Simulation summary

orthorhombic TaV2W3 in Amm2; PET-OMAD-S (machine-learned potential); bulk modulus: 229 GPa
LaZn4In in Cmmm; HSE06 hybrid DFT; bulk modulus: 69 GPa
orthorhombic Au2AgAl in Cmmm; PET-OMAD-S (machine-learned potential); bulk modulus: 132 GPa
monoclinic Na2ThSnS4 in P2/m; DFT (PBEsol); bulk modulus: 42 GPa
monoclinic CdMn4Se4Te in Cm; MACE-MPA-0 (machine-learned potential) (remark: not the ground state); bulk modulus: 43 GPa
orthorhombic La2IrPd in Amm2; DFT (PBEsol); bulk modulus: 90 GPa
cubic KNaCaSn in F-43m; DFT (PBEsol); bulk modulus: 22 GPa
tetragonal Hf3TiGa4Sb4 in I4mm; PET-OMat-S (machine-learned potential); bulk modulus: 82 GPa
CsBaSrO6I in R3; DFT (PBEsol); bulk modulus: 50 GPa
rhombohedral BaRhCu2 in R-3m; MACE-MPA-0 (machine-learned potential); bulk modulus: 58 GPa
tetragonal Zr2InMg in P4/mmm; DFT (PBEsol); bulk modulus: 82 GPa
trigonal B6P2AsSb3 in P3m1; DFT (PBEsol); bulk modulus: 125 GPa
cubic Li2MgGa in Fm-3m; vdW-DF-cx; bulk modulus: 30 GPa
monoclinic InSb3SeTe5 in Pm; PET-OMat-S+D3(BJ) (machine-learned potential); bulk modulus: 36 GPa
tetragonal TiTa2W in P4/mmm; SevenNet-l3i5 (machine-learned potential); bulk modulus: 182 GPa
rhombohedral B3Al4P3As4 in R3m; PET-OMAD-S (machine-learned potential); bulk modulus: 91 GPa